BiTaO4 [Cm], (010) surface, 3.9 Å film
functional: r²SCAN
E$_{vac}$ − E$_{VBM}$: 7.0 eV